First-principles data

Formula & Symmetry & Case & Functional & Remark & Energy relative to the R3m (form 1) structure [meV/atom] \\
\hline
15R-ZnS & R3m & started as R3m (form 2) & r2SCAN & doubtful: it includes the strain energy of another functional's geometry & 0.27 \\